DFT results

## WSe3 [Pm-3m], +0.8% biaxial strain in the (001) plane
SOGGA11 results
remark: doubtful
min. optical phonon freq. at Γ (imag. as negative): -51.42 cm-1

## 3R-MoSSe, at 6 GPa
rev-vdW-DF2 results
min. optical phonon freq. at Γ (imag. as negative): 213.7 cm-1